When a Si dangling bond (backed by three O) near the interface of SiO2 on Si(001) (model 3) (3.6 Å into the amorphous SiO2 from interface 2, total charge 0, reaction: Si• + NH3 → Si-NH2 + H) is calculated with HISS + transition-state theory with a kT/h prefactor (remark: one path at one site in one model; the bonds that change differ from those named; the products have a lower arrangement; not checked against measurements), the log10 of the zero-point-corrected reverse rate per second (at 125 °C) is 5.6 and the log10 of the zero-point-corrected reverse rate per second (at 400 °C) is 8.8.
When a regular near-interface Si–Si bond in SiO<sub>2</sub>/Si<sub>0.75</sub>Ge<sub>0.25</sub>(001) (Si<sub>0.75</sub>Ge<sub>0.25</sub> pseudomorphic to Si) (1.6 Å into the Si0.75Ge0.25 from interface 1, total charge 0, reaction: Si-Si + HF → Si-F + H-Si) is calculated with RPBE + transition-state theory with a kT/h prefactor (remark: one path at one site in one model; the products have a lower arrangement; not checked against measurements), the log10 of the zero-point-corrected reverse rate per second (at 125 °C) is -3.0 and the log10 of the zero-point-corrected reverse rate per second (at 400 °C) is 3.7.
We ran HSE06 + transition-state theory with a kT/h prefactor on a regular In–O bond near the a-SiO<sub>2</sub>/a-InGaZnO<sub>4</sub> interface (model 2) (0.4 Å into the amorphous SiO2 from interface 1, total charge 0, reaction: In-O + H2O → In-OH + H-O) (remark: one path at one site in one model; the bonds that change differ from those named; an end point may not be fully relaxed; may include a change elsewhere in the stack; not checked against measurements) and found that its log10 of the zero-point-corrected reverse rate per second (at 125 °C) is 10.7 and its log10 of the zero-point-corrected reverse rate per second (at 400 °C) is 11.8.